First-principles data

| Crystal | Symmetry | Method | S-site bond distance averaged over the first neighbor shell [Å] |
|---|---|---|---|
| Ag2P2S7 | C2/m | r²SCAN | 2.049 |
| C4H6N6S3 | C2/c | HSE06+D3 | 1.476 |
| C5H4N2S2 | P21/m | r2SCAN+D3(BJ) | 1.683 |
| Bi2S3O10 | C2/c | r²SCAN | 1.524 |